Compound & Space group & System & Functional & Remark & Result \\
\hline
BiZn$_{4}$CsAs$_{2}$ & P4/mmm & - & DFT (LDA) & without LO-TO splitting & highest Γ-point phonon frequency 215 cm^-1 \\
FeAsTe & P21/c & -3% uniaxial strain along [010], other dimensions held & DFT (r2SCAN) & - & strain-induced change in total energy 15.74 meV/atom; stress along the uniaxial loading direction (positive for tension) -9.778 GPa \\
Al4BAs3Sb2 & R3m & - & PET-OMat-S (machine-learned potential) & - & formation energy per atom -0.05 eV atom⁻¹ \\
Cd$_{2}$MgSSe$_{2}$ & P3m1 & - & LAK & doubtful: it includes the strain energy of another functional's geometry & formation energy per atom -0.92 eV atom⁻¹ \\
Sn$_{3}$Si$_{5}$GeC$_{3}$ & Cm & - & LAK & doubtful: it includes the strain energy of another functional's geometry & ΔH$_{mix}$ relative to SnGe$_{2}$C (R3m) and SnSi$_{2}$C (R3m) 21.19 meV/atom \\
Ta$_{5}$TiC$_{6}$ & P-3m1 & - & DFT-PBEsol & without LO-TO splitting & highest Γ-point phonon frequency 690 cm^-1 \\
L12 Pd$_{3}$Co & - & - & optB86b-vdW & - & calculated band gap 0.00 eV \\
Al$_{3}$Co$_{2}$Ti & P4/mmm & - & DFT (LDA) & - & calculated band gap 0.00 eV \\
ScYSe$_{2}$ & P4/mmm & - & DFT-PBEsol & - & formation energy per atom -1.74 eV atom⁻¹ \\
Ti2MoPd & P4/mmm & - & DFT-PBEsol & - & formation energy per atom -0.44 eV atom⁻¹ \\
BiNa$_{2}$KBr$_{6}$ & R3 & - & DFT (LDA) & - & minimum optical phonon frequency ω$_{min}$ at the Γ point (imaginary modes negative) 40.90 cm^-1 \\
L10 PdAu & - & - & hybrid DFT (HSE06) & - & density of electronic states g(E) within roughly 0.4 eV on either side of the Fermi level 0.469 states/eV per atom \\
W$_{3}$Mo & Immm & - & hybrid DFT (HSE06) & - & calculated band gap 0.00 eV \\
Ni4ZnAl3 & P4/mmm & - & DFT (r2SCAN) & - & cell volume per atom 11.7 Å3/atom \\
Mn$_{2}$GeSe$_{4}$ & I-42m & - & DFT-PBEsol & - & transverse elastic wave velocity in the polycrystal 1.672 km/s; θ$_{D}$ from elastic constants 192.9 K \\
Fe$_{2}$TaZr & P4/mmm & using the ZrTaRu$_{2}$ cell parameters & hybrid DFT (HSE06) & doubtful; without LO-TO splitting & highest Γ-point phonon frequency 205 cm^-1 \\
HfNi5Al4 & P4/mmm & - & MACE-MPA-0 (machine-learned potential) & - & minimum optical phonon frequency ω$_{min}$ at the Γ point (imaginary modes negative) 67.00 cm^-1 \\
Ta2CrIr & P4/mmm & -3.6% biaxial strain in the (001) plane & PBEsol+DMFT & - & highest long-lived on-site d-electron moment in the paramagnetic (PM) phase 0.073 μ_B; maximum instantaneous local moment of a d shell 1.742 μ_B; quasiparticle mass renormalization 1.054 \\
NbS$_{2}$ & R-3m & P = 1.5 GPa & r²SCAN+rVV10 & - & cell volume per atom 19.5 Å3/atom \\
Mg2HfZrAu4 & P4/mmm & on the lattice of Mg2HfZrRh4 & HSEsol+SOC & - & density of electronic states g(E) within roughly 0.2 eV on either side of the Fermi level 0.363 states/eV per atom \\
Au2ZnSnSeTe3 & Cm & - & DFT-PBEsol & - & minimum optical phonon frequency ω$_{min}$ at the Γ point (imaginary modes negative) 18.97 cm^-1 \\
CrCs$_{2}$F$_{5}$ & P4/mmm & - & PBEsol+DMFT & - & highest long-lived on-site d-electron moment in the paramagnetic (PM) phase 2.926 μ_B; maximum instantaneous local moment of a d shell 3.009 μ_B \\
RuMn$_{2}$Cr & Fm-3m & - & DFT (LDA) & doubtful & magnetic moment 0.91 μ_B/atom \\
AgPdC$_{4}$N$_{4}$ & Cmcm & - & DFT-PBEsol & doubtful: it includes the strain energy of another functional's geometry & formation energy per atom 0.62 eV atom⁻¹ \\